Q: What does r2SCAN+rVV10 shifted to the HSE06 gap give for Ag3(AsF6)I2 in C2/m, monoclinic?
A: The direct absorption edge (α = 1 μm⁻¹) is 4.11 eV, the calculated absorption onset energy minus bandgap is 1.29 eV, the direct absorption edge (α = 10 μm⁻¹) is 4.65 eV, the direct absorption coefficient at 589 nm is 0.00 per μm and the maximum theoretical PV efficiency for a 0.5-micrometer-thick absorber (direct absorption only) is 1.2 %.

Task: estimate the r2SCAN shifted to the HSE06 gap result for CsKRe2O8 in R-3m, rhombohedral.
Answer: direct absorption edge (α = 1 μm⁻¹) 6.05 eV, calculated absorption onset energy minus bandgap 0.10 eV, direct absorption edge (α = 10 μm⁻¹) 6.05 eV, direct absorption coefficient at 589 nm 0.00 per μm and maximum theoretical PV efficiency for a 0.5-micrometer-thick absorber (direct absorption only) 0.0 %

Q: What does r2SCAN+U shifted to the HSE06 gap give for FeRhF6 in P-31c, trigonal?
A: The direct absorption edge (α = 1 μm⁻¹) is 3.27 eV, the calculated absorption onset energy minus bandgap is 0.09 eV, the direct absorption edge (α = 10 μm⁻¹) is 3.47 eV, the direct absorption coefficient at 589 nm is 0.00 per μm and the maximum theoretical PV efficiency for a 0.5-micrometer-thick absorber (direct absorption only) is 2.3 %.

Q: What does r2SCAN shifted to the HSE06 gap give for SrCuAs2O7 in P21/c?
A: The direct absorption edge (α = 1 μm⁻¹) is 4.48 eV, the calculated absorption onset energy minus bandgap is 0.13 eV, the direct absorption edge (α = 10 μm⁻¹) is 4.63 eV, the direct absorption coefficient at 589 nm is 0.00 per μm and the maximum theoretical PV efficiency for a 0.5-micrometer-thick absorber (direct absorption only) is 0.0 %.

Task: estimate the r2SCAN+rVV10 shifted to the HSE06 gap result for C12H28N6NiO6 in P-1, triclinic.
Answer: direct absorption edge (α = 1 μm⁻¹) 4.67 eV, calculated absorption onset energy minus bandgap 1.08 eV, direct absorption edge (α = 10 μm⁻¹) 5.06 eV, direct absorption coefficient at 589 nm 0.00 per μm and maximum theoretical PV efficiency for a 0.5-micrometer-thick absorber (direct absorption only) 0.1 %

Task: estimate the r2SCAN+rVV10 shifted to the HSE06 gap result for Ba3Sn2S7 in P21/c.
Answer: direct absorption edge (α = 1 μm⁻¹) 3.38 eV, calculated absorption onset energy minus bandgap 0.05 eV, direct absorption edge (α = 10 μm⁻¹) 3.78 eV, direct absorption coefficient at 589 nm 0.00 per μm and maximum theoretical PV efficiency for a 0.5-micrometer-thick absorber (direct absorption only) 1.8 %

Task: estimate the r2SCAN+rVV10 shifted to the HSE06 gap result for K2BeSnCl6 in R3, rhombohedral.
Answer: direct absorption edge (α = 1 μm⁻¹) 5.10 eV, calculated absorption onset energy minus bandgap 0.09 eV, direct absorption edge (α = 10 μm⁻¹) 5.12 eV, direct absorption coefficient at 589 nm 0.00 per μm and maximum theoretical PV efficiency for a 0.5-micrometer-thick absorber (direct absorption only) 0.0 %

Task: estimate the r2SCAN shifted to the HSE06 gap result for Ba3Hf2TiO9 in P-3m1, trigonal.
Answer: direct absorption edge (α = 1 μm⁻¹) 4.39 eV, calculated absorption onset energy minus bandgap 0.18 eV, direct absorption edge (α = 10 μm⁻¹) 4.74 eV, direct absorption coefficient at 589 nm 0.00 per μm and maximum theoretical PV efficiency for a 0.5-micrometer-thick absorber (direct absorption only) 0.0 %